First-principles data

At the SG4 level, BaLa2ZnSe5 [I4/mcm] (on the lattice of BaLa2ZnS5) shows a calculated band gap Eg of 0.55 eV.